Crystal  Symmetry  Theory  Bader volume averaged over Na sites [Å³]  Bader volume averaged over Te sites [Å³]  Bader volume averaged over O sites [Å³]
orthorhombic disodium tellurate  Pbcn, orthorhombic  r²SCAN  8.4  9.0  16.2